With LAK on r2SCAN geometries, we obtain for an O atom (bonded to 1 In, 1 Ga and 1 Zn; 2.79 Å from the defect) at an O vacancy holding one H (charge +1; as H on metal; the missing O was bonded to 1 Ga and 3 Zn; nearest metals Ga at 1.8 Å, Zn at 2.1 Å, Zn at 2.4 Å, Zn at 2.5 Å and In at 3.2 Å) in a-InGaZnO (In:Ga:Zn = 3:2:1) (remark: such values missed their lab check; a learned potential made the glass) an oxygen-17 quadrupolar coupling C_Q of 3.35 MHz.
Calculations on an O atom (bonded to 2 In and 1 Ga; 3.69 Å from the defect) at interstitial H (charge -1; as a hydroxyl; nearest metals In at 2.5 Å, Ga at 2.6 Å, Ga at 2.6 Å, In at 3.0 Å and Ga at 3.2 Å) in amorphous indium-gallium oxide (1:5 In:Ga) with LAK on r2SCAN geometries (remark: such values missed their lab check; a learned potential made the glass; metals trap two of the electrons, and in HSE06 such forms are almost never as stable as charge +1) yield an oxygen-17 quadrupolar coupling C_Q of 4.20 MHz.
With LAK on r2SCAN geometries, we obtain for an O atom (bonded to 3 In and 1 Zn; 3.43 Å from the defect) at an O vacancy holding one H (charge +1; as H on metal; the missing O was bonded to 1 In and 2 Ga; nearest metals Ga at 1.7 Å, Ga at 2.2 Å, In at 2.3 Å, In at 3.0 Å and Zn at 3.4 Å) in amorphous In-Ga-Zn oxide (In:Ga:Zn = 2:1:1) (remark: such values missed their lab check; a learned potential made the glass) an oxygen-17 quadrupolar coupling C_Q of 2.01 MHz.
Calculations on an O atom (bonded to 1 In and 2 Ga; 3.93 Å from the defect) at interstitial H (charge -1; as a hydroxyl; nearest metals Ga at 2.4 Å, In at 2.6 Å, Ga at 2.7 Å, Ga at 2.8 Å and Ga at 3.1 Å) in amorphous indium-gallium oxide (1:2 In:Ga) with r²SCAN (remark: such values missed their lab check; a learned potential made the glass; metals trap two of the electrons, and in HSE06 such forms are almost never as stable as charge +1; includes a lasting rearrangement of the glass) yield an oxygen-17 quadrupolar coupling C_Q of 3.01 MHz and a η (EFG) of 0.78.
With LAK on r2SCAN geometries, we obtain for an O atom (bonded to 1 In and 3 Zn; 3.29 Å from the defect) at interstitial H (charge +1; as a hydroxyl; nearest metals Zn at 2.4 Å, Ga at 2.4 Å, In at 2.6 Å, In at 2.6 Å and In at 2.7 Å) in a-InGaZnO (In:Ga:Zn = 1:2:1) (remark: such values missed their lab check; a learned potential made the glass) an oxygen-17 quadrupolar coupling C_Q of -1.97 MHz.
With LAK on r2SCAN geometries, we obtain for an O atom (bonded to 3 Ga and 1 Zn; 3.75 Å from the defect) at interstitial H (charge -1; as a hydroxyl; nearest metals Ga at 2.4 Å, Zn at 2.5 Å, Zn at 2.6 Å, Zn at 2.6 Å and Ga at 2.7 Å) in amorphous Ga-Zn oxide (Ga:Zn = 2:1) (remark: such values missed their lab check; a learned potential made the glass; metals trap two of the electrons; includes a lasting rearrangement of the glass) an oxygen-17 quadrupolar coupling C_Q of -2.39 MHz.
Calculations on an O atom (bonded to 2 In, 1 Ga and 1 Zn; 2.54 Å from the defect) at an O vacancy holding one H (charge +1; as H on metal; the missing O was bonded to 3 In and 1 Ga; nearest metals Ga at 1.7 Å, In at 2.4 Å, In at 2.4 Å, In at 2.8 Å and Zn at 3.5 Å) in a-InGaZnO (In:Ga:Zn = 5:1:6) with HSE06 on r2SCAN geometries (remark: such values missed their lab check; a learned potential made the glass) yield an oxygen-17 quadrupolar coupling C_Q of 3.11 MHz.
Calculations on an O atom (bonded to 3 In and 1 Zn; 2.82 Å from the defect) at an O vacancy (charge 0; the missing O was bonded to 2 In, 1 Ga and 1 Zn; nearest metals In at 1.7 Å, Zn at 1.9 Å, Ga at 2.1 Å, In at 2.7 Å and Zn at 3.7 Å) in a-InGaZnO (In:Ga:Zn = 2:1:3) with HSE06 on r2SCAN geometries (remark: such values missed their lab check; a learned potential made the glass) yield an oxygen-17 quadrupolar coupling C_Q of 5.12 MHz.
Calculations on an O atom (of a hydroxyl; neighbours Ga at 1.86 Å (which has 4 O), Ga at 1.95 Å (5 O); H at 1.009 Å; 1.01 Å from the defect) at interstitial H (charge +1; as a hydroxyl; nearest metals Ga at 2.4 Å, Ga at 2.4 Å, Ga at 2.6 Å, Ga at 2.7 Å and Ga at 3.4 Å) in amorphous form of Ga2O3 with LAK on r2SCAN geometries (remark: such values missed their lab check; a learned potential made the glass) yield an oxygen-17 quadrupolar coupling C_Q of 5.40 MHz and a η (EFG) of 0.65.
Calculations on an O atom (bonded to 3 Ga; 3.79 Å from the defect) at an O vacancy (charge +2; the missing O was bonded to 3 Ga; nearest metals Ga at 2.0 Å, Ga at 2.1 Å, Ga at 2.7 Å, Ga at 2.9 Å and Ga at 3.3 Å) in amorphous gallium-zinc oxide (5:1 Ga:Zn) with LAK on r2SCAN geometries (remark: such values missed their lab check; a learned potential made the glass; includes a lasting rearrangement of the glass) yield an oxygen-17 quadrupolar coupling C_Q of -4.64 MHz.
With HSE06 on r2SCAN geometries, we obtain for an O atom (bonded to 1 Ga and 3 Zn at 1.86 to 2.01 Å) in amorphous gallium-zinc oxide (1:1 Ga:Zn) (defect-free, quenched sample 8) (remark: such values missed their lab check; a learned potential made the glass; the sign means little, as η is near 1) an oxygen-17 quadrupolar coupling C_Q of 2.50 MHz.
With HSE06 on r2SCAN geometries, we obtain for an O atom (bonded to 1 Ga and 2 Zn; 3.75 Å from the defect) at an O vacancy (charge +2; the missing O was bonded to 1 In and 1 Ga; nearest metals In at 2.3 Å, Zn at 2.9 Å, Ga at 3.1 Å, In at 3.2 Å and In at 3.3 Å) in amorphous InGaZnO4 quenched at 3 K/ps (remark: such values missed their lab check; a learned potential made the glass; includes a lasting rearrangement of the glass) an oxygen-17 quadrupolar coupling C_Q of 5.92 MHz.
With HSE06 on r2SCAN geometries, we obtain for an O atom (bonded to 1 In and 2 Ga; 3.27 Å from the defect) at an O vacancy (charge 0; the missing O was bonded to 1 In and 2 Ga; nearest metals Ga at 1.5 Å, In at 1.9 Å, Ga at 2.4 Å, Ga at 3.3 Å and Ga at 3.7 Å) in a-InGaZnO (In:Ga:Zn = 2:3:1) (remark: such values missed their lab check; a learned potential made the glass) an oxygen-17 quadrupolar coupling C_Q of 2.52 MHz.
With r²SCAN, we obtain for an O atom (bonded to 3 In; 3.75 Å from the defect) at interstitial H (charge -1; as a hydroxyl; nearest metals Zn at 2.4 Å, Zn at 2.5 Å, Zn at 2.5 Å, Zn at 2.5 Å and In at 3.1 Å) in amorphous indium-zinc oxide (1:2 In:Zn) (remark: such values missed their lab check; a learned potential made the glass; it may ionize in a larger cell; metals trap two of the electrons, and in HSE06 such forms are almost never as stable as charge +1; includes a lasting rearrangement of the glass) an oxygen-17 quadrupolar coupling C_Q of 3.30 MHz and a η (EFG) of 0.88.
Calculations on an O atom (bonded to 1 In and 2 Ga; 2.89 Å from the defect) at an O vacancy with one H 2.5 Å away (charge -1; as H on metal; the missing O was bonded to 3 In; the metals nearest to the vacant site are In at 1.6 Å, In at 1.9 Å, In at 2.2 Å, Ga at 3.2 Å and In at 3.5 Å) in amorphous indium-gallium oxide (1:1 In:Ga) with LAK on r2SCAN geometries (remark: such values missed their lab check; a learned potential made the glass; metals trap two of the electrons, and in HSE06 such forms are almost never as stable as charge +1) yield an oxygen-17 quadrupolar coupling C_Q of 5.64 MHz.
Calculations on an O atom (bonded to 1 Ga and 3 Zn; 2.98 Å from the defect) at interstitial H (charge +1; as a hydroxyl; nearest metals Zn at 2.3 Å, Zn at 2.3 Å, Zn at 2.5 Å, Zn at 2.6 Å and Zn at 2.6 Å) in amorphous gallium-zinc oxide (1:5 Ga:Zn) with LAK on r2SCAN geometries (remark: such values missed their lab check; a learned potential made the glass) yield an oxygen-17 quadrupolar coupling C_Q of 2.65 MHz.
Calculations on an O atom (bonded to 2 In and 1 Ga; 3.02 Å from the defect) at an O vacancy holding two H (charge +2; as one H on metal and a hydroxyl; the missing O was bonded to 3 In and 1 Zn; nearest metals In at 2.1 Å, In at 2.3 Å, Zn at 2.3 Å, In at 2.6 Å and Ga at 3.3 Å) in a-InGaZnO (In:Ga:Zn = 4:1:1) with LAK on r2SCAN geometries (remark: such values missed their lab check; a learned potential made the glass) yield an oxygen-17 quadrupolar coupling C_Q of 4.56 MHz.
Calculations on an O atom (bonded to 2 Ga and 2 Zn; 3.75 Å from the defect) at an O vacancy (charge +2; the missing O was bonded to 4 Zn; nearest metals Zn at 2.4 Å, Zn at 2.5 Å, Zn at 2.7 Å, Zn at 2.8 Å and Zn at 3.2 Å) in amorphous gallium-zinc oxide (1:2 Ga:Zn) with LAK on r2SCAN geometries (remark: such values missed their lab check; a learned potential made the glass) yield an oxygen-17 quadrupolar coupling C_Q of 3.35 MHz.
Calculations on an O atom (bonded to 2 In and 2 Zn; to 2 In and 1 Zn without the defect; 2.86 Å from the defect) at an O vacancy (charge 0; the missing O was bonded to 1 Ga and 2 Zn; nearest metals Zn at 1.5 Å, Ga at 1.7 Å, Zn at 1.9 Å, Ga at 3.2 Å and In at 3.6 Å) in a-InGaZnO (In:Ga:Zn = 1:4:1) with LAK on r2SCAN geometries (remark: such values missed their lab check; a learned potential made the glass; includes a lasting rearrangement of the glass) yield an oxygen-17 quadrupolar coupling C_Q of -3.15 MHz.
With HSE06 on r2SCAN geometries, we obtain for an O atom (bonded to 2 In and 2 Zn at 1.94 to 2.24 Å) (the lower in coupling of 2 such) in amorphous indium-zinc oxide (2:1 In:Zn) (defect-free, quenched sample 7) (remark: such values missed their lab check; a learned potential made the glass) an oxygen-17 quadrupolar coupling C_Q of -2.49 MHz.
Calculations on an O atom (bonded to 2 In and 1 Ga at 1.84 to 2.14 Å) in amorphous indium-gallium oxide (2:1 In:Ga) (defect-free, quenched sample 7) with r²SCAN (remark: such values missed their lab check; a learned potential made the glass) yield an oxygen-17 quadrupolar coupling C_Q of 5.59 MHz and a η (EFG) of 0.45.
With LAK on r2SCAN geometries, we obtain for an O atom (of a hydroxyl; neighbours Zn at 2.01 Å (which has 3 O), In at 2.17 Å (5 O); H at 1.001 Å; 1.0 Å from the defect) at an O vacancy holding two H (charge +2; as one H on metal and a hydroxyl; the missing O was bonded to 3 In and 1 Zn; nearest metals Zn at 1.8 Å, In at 2.2 Å, In at 2.3 Å, In at 2.8 Å and In at 3.0 Å) in amorphous indium-zinc oxide (1:1 In:Zn) (remark: such values missed their lab check; a learned potential made the glass; the sign means little, as η is near 1) an oxygen-17 quadrupolar coupling C_Q of -4.24 MHz and a η (EFG) of 0.73.
Calculations on an O atom (bonded to 4 In at 2.14 to 2.26 Å) in a-InGaZnO (In:Ga:Zn = 10:1:1) (defect-free, quenched sample 7) with r²SCAN (remark: such values missed their lab check; a learned potential made the glass) yield an oxygen-17 quadrupolar coupling C_Q of 2.73 MHz and a η (EFG) of 0.25.
Calculations on an O atom (bonded to 2 Ga and 2 Zn; 3.34 Å from the defect) at an O vacancy with one H 3.8 Å away (charge -1; as H on metal; the missing O was bonded to 3 Ga; the metals nearest to the vacant site are Ga at 1.4 Å, In at 2.1 Å, Zn at 2.4 Å, Ga at 3.3 Å and Ga at 3.4 Å) in a-InGaZnO (In:Ga:Zn = 1:3:2) with HSE06 on r2SCAN geometries (remark: such values missed their lab check; a learned potential made the glass; metals trap two of the electrons, and in HSE06 such forms are almost never as stable as charge +1) yield an oxygen-17 quadrupolar coupling C_Q of 3.42 MHz.
Calculations on an O atom (bonded to 3 In; 3.48 Å from the defect) at interstitial H (charge +1; as a hydroxyl; nearest metals Zn at 2.4 Å, In at 2.7 Å, In at 2.8 Å, In at 3.0 Å and In at 3.5 Å) in amorphous indium-zinc oxide (5:1 In:Zn) with r²SCAN (remark: such values missed their lab check; a learned potential made the glass) yield an oxygen-17 quadrupolar coupling C_Q of 3.39 MHz and a η (EFG) of 0.58.
Calculations on an O atom (bonded to 3 In and 1 Ga at 1.91 to 2.52 Å) in amorphous indium-gallium oxide (3:1 In:Ga) (defect-free, quenched sample 8) with HSE06 on r2SCAN geometries (remark: such values missed their lab check; a learned potential made the glass) yield an oxygen-17 quadrupolar coupling C_Q of -1.93 MHz.
Calculations on an O atom (bonded to 2 Ga and 2 Zn; 2.97 Å from the defect) at an O vacancy holding one H (charge +1; as H on metal; the missing O was bonded to 2 Ga and 2 Zn; nearest metals Zn at 1.8 Å, Ga at 1.9 Å, Ga at 2.4 Å, Zn at 2.4 Å and Ga at 3.5 Å) in amorphous In-Ga-Zn oxide (In:Ga:Zn = 1:3:6) with HSE06 on r2SCAN geometries (remark: such values missed their lab check; a learned potential made the glass) yield an oxygen-17 quadrupolar coupling C_Q of -2.39 MHz.